Simulation summary

crystal; method; binding of N2 [kJ/mol]; binding of CO2 [kJ/mol]; largest sphere that passes [Å]
silica ferrierite with 0 Ge and potassium sited at framework aluminum; PBE-D4; 32.6; 49.8; 3.9